DFT results

| Crystal | Space group | Theory | Result |
|---|---|---|---|
| LaGaSe2 | Pm | r2SCAN+rVV10 and r2SCAN | elastic modulus c44 42.9 GPa; elastic modulus c55 36.7 GPa; elastic modulus c66 54.0 GPa; elastic modulus c15 -5.1 GPa; elastic modulus c25 -1.8 GPa; elastic modulus c35 -6.6 GPa |
| cubic AuGaCr4S8 | F-43m | r2SCAN and PBEsol+U | elastic modulus c11 141 GPa; elastic modulus c12 73.8 GPa; elastic modulus c44 44.9 GPa |
| orthorhombic MgCr2O6 | Amm2 | r2SCAN+U and HSE06 | elastic modulus c11 210 GPa; elastic modulus c12 31.8 GPa; elastic modulus c13 24.2 GPa; elastic modulus c22 141 GPa; elastic modulus c23 48.2 GPa; elastic modulus c33 80.4 GPa |
| rhombohedral HfTa(PO4)3 | R3c | r2SCAN | elastic modulus c11 223 GPa; elastic modulus c12 112 GPa; elastic modulus c13 92.2 GPa; elastic modulus c33 81.9 GPa; elastic modulus c44 58.3 GPa; elastic modulus c14 -15.0 GPa |
| HgCd3S4 | P-43m | r2SCAN+rVV10 and r2SCAN | elastic modulus c11 73.6 GPa; elastic modulus c12 57.6 GPa; elastic modulus c44 23.4 GPa |
| La6Al2GeS14 | P3 | r2SCAN | elastic modulus c11 111 GPa; elastic modulus c12 39.5 GPa; elastic modulus c13 44.6 GPa; elastic modulus c33 78.3 GPa; elastic modulus c44 33.7 GPa; elastic modulus c14 2.1 GPa |
| tetragonal CdP2 (cadmium diphosphide) | I4_122 | r2SCAN | elastic modulus c11 64.7 GPa; elastic modulus c12 45.6 GPa; elastic modulus c13 37.8 GPa; elastic modulus c33 115 GPa; elastic modulus c44 41.4 GPa; elastic modulus c66 42.4 GPa |
| orthorhombic Hg2CdS3 | Cmc2_1 | r2SCAN+rVV10 and r2SCAN | elastic modulus c44 11.9 GPa; elastic modulus c55 11.8 GPa; elastic modulus c66 13.1 GPa |